First-principles data

non-crystalline MoO3 bearing 4.1 surface OH per nm² as a stand-in for the native oxide of Mo metal in comparison with non-crystalline SiO2 bearing 4.1 surface OH per nm², initial uptake of HfCl4 with no inhibitor, precursor supplied at 10 Pa by transition-state theory on ωB97M-V//r2SCAN+rVV10 (no better than guessing on published processes) (remark: r2SCAN+rVV10 missed its lab check on sticking probabilities; first steps on ideal surfaces, not a film's selectivity; one patch of a glass that a learned potential made; the slab has a lower form; this approach missed its lab check on selectivity) => log10 of the uptake rate on oxidised Mo over that on SiO2 (150 °C) -0.2, log10 of the uptake rate on oxidised Mo over that on SiO2 (250 °C) -0.6, log10 of the uptake rate on oxidised Mo over that on SiO2 (350 °C) -1.1